Calculated properties

Mg8Au6Al (Pm-3m, #221) | DFT-r2SCAN | volume per atom: 18.4 Å³ per atom
ZnTi6N4 (P-3m1, #164) | DFT-r2SCAN | crystallographic density Dx: 5.34 g/cm³ | decomposition energy (negative if stable): 65 meV atom⁻¹ | cohesive energy: 5.92 eV per atom | D(EF): 0.56 per eV per atom
NbPd2Te3 (P21/m) | optB86b-vdW | crystallographic density Dx: 7.84 g/cm³ | decomposition energy (negative if stable): 10 meV atom⁻¹ | D(EF): 0.53 per eV per atom
1T-SnSe2 (P-3m1) | DD-RSH-CAM with spin-orbit coupling | calculated difference between the lowest direct and fundamental band gaps (E_dir − Eg) in DD-RSH-CAM: 0.63 eV
ferroelectric LiTaO3, ruthenium dopant on a tantalum site | r²SCAN, against HSE06's band edges | depth of the donor charge transition level from the CBM: 3.80 eV | acceptor ionization energy: 3.11 eV | ionisation energy of the defect's deepest level with respect to the closer band edge: 2.27 eV
CaPd2Cu3 (P6/mmm, #191), (11-21) surface plane | DFT-r2SCAN (remark: on (11−21), C next to Cu and Pd, O to Ca and Cu) | Ea(CO2* dissociation, r2SCAN): 0.27 eV | r2SCAN transition-state energy for CO2 dissociation: -0.83 eV
β-Si3N4, magnesium interstitial defect | r²SCAN, against HSE06's band edges | depth of the donor charge transition level from the CBM: 0.81 eV | ionisation energy of the defect's deepest level with respect to the closer band edge: 1.47 eV
Zn11SnMo12O48 (C2, #5) | r²SCANh | E_f: -1.95 eV per atom
BaY2CoO5 (Pnma, #62) | DFT-HSE06 | E_f: -2.99 eV per atom
CsCl-type LaIn, (110) surface plane | RPBE (remark: on (110), next to In and La) | RPBE energy of H2 fragments coadsorbed on neighboring sites: -0.62 eV
Y7Mn8SbTe8O48 (P-1, #2) | DFT-HSE06 (remark: the magnetic order is undecided) | largest site-resolved magnetic moment: 3.33 μ_B | volume magnetization μ0M: 0.00 T | energy by which FM order is favored over the best competing order: -2 meV per magnetic atom
Fe3Co2 (I4/mmm) | DFT-r2SCAN | E_f: -0.19 eV per atom
Ti3ZnN (Cmcm), interstitial C | DFT-r2SCAN | C binding energy (one added atom): -0.16 eV | V(host + one C atom) − V(host): 6.4 Å^3 | total magnetic moment of the cell with one extra C atom relative to the pristine cell: 0.00 μ_B
In2TeSe (R3m) | r²SCAN+rVV10 | crystallographic density Dx: 5.56 g/cm³ | decomposition energy (negative if stable): 19 meV atom⁻¹ | cohesive energy: 3.15 eV per atom
Rb2PtC2 (P-3m1, #164) | G0W0 from r²SCAN (with r²SCAN's spin-orbit coupling added) | calculated minimum direct band gap (G0W0+SOC): 1.88 eV | calculated difference between the direct and fundamental band gaps (G0W0+SOC): 0.00 eV
CeRu3B2 (P6/mmm, #191), (10-10) surface plane | DFT-r2SCAN | γ_surf: 2.29 J/m²
Sr2ScSbO6 (P21/c), (001) surface | DFT-r2SCAN | γ_surf: 1.32 J/m²
Tl3GdI6 (C2, #5) | DFT-HSE06 | calculated direct gap Eg^dir: 3.74 eV | calculated Eg^SOC: 3.33 eV
Zn2TeS (Cm, #8) | DFT-r2SCAN | crystallographic density Dx: 5.08 g/cm³ | decomposition energy (negative if stable): 50 meV atom⁻¹ | cohesive energy: 2.77 eV per atom
PdGa2 (Fm-3m, #225) | DFT-r2SCAN | magnetic moment per atom: 0.00 μB/atom
Sc3PtGe3 (C2/m, #12), (001) surface plane | DFT-r2SCAN | γ_surf: 1.30 J/m²
HfSi2O6 (Ibam, #72) | DFT-r2SCAN | bulk modulus B0: 24 GPa
LaSc15In16S48 (P1, #1) | HSE06+D3 | crystallographic density Dx: 3.84 g/cm³ | decomposition energy (negative if stable): 62 meV atom⁻¹
RbCaAs (P4/nmm, #129) | r²SCAN+rVV10 | magnetic moment per atom: 0.00 μB/atom
CdAlSbTe (Pmn2_1, #31), neutral tellurium vacancy, μ_Te at the Te-rich limit | r²SCAN+rVV10 | defect formation energy: 2.87 eV
Sr2PdO3 (Immm, #71) | DFT-HSE06 | calculated direct gap Eg^dir: 2.36 eV | crystallographic density Dx: 6.08 g/cm³ | decomposition energy (negative if stable): -37 meV atom⁻¹ [measured: density = 6.06 g/cm³ (X-ray density, X-ray powder diffraction)]
CdAlAsS (R3m, #160) | DFT-r2SCAN | r2SCAN high-frequency relative permittivity: 6.84
α-MnAs, (10-10) surface plane | RPBE | E_ads(O) from RPBE: 0.259 eV
Fe4GaAl3 (Pmmm, #47) | DFT-r2SCAN | crystallographic density Dx: 6.08 g/cm³ | decomposition energy (negative if stable): -4 meV atom⁻¹ | cohesive energy: 4.26 eV per atom | D(EF): 0.22 per eV per atom
ScZr3N (Pm-3m, #221) | r²SCAN, harmonic | min ω_opt(Γ) (r2SCAN, < 0 if imaginary): 132 cm-1 | highest Γ-point phonon frequency without LO-TO splitting (r2SCAN): 466 cm-1 | ω_min at cell-doubling q-points (r2SCAN, negative if imaginary): -31 cm-1 | frequency of the most unstable phonon mode from r2SCAN (negative, or 0 if all modes are stable): -31 cm-1 | maximum phonon energy ħω_max (r²SCAN): 483 cm-1
forsterite (Mg2SiO4) (Pnma, #62), ion: H, by: interstitial, directions: 1 | PBEsol (on a learned potential's structures, which DFT didn't relax again where its forces were small, with any size correction from that potential's own relaxations) | diffusion barrier of interstitial hydrogen along the most favourable path: 0.146 eV
Bi2WO6 (Pca21) | G0W0 with spin-orbit coupling | calculated electronic band gap: 3.58 eV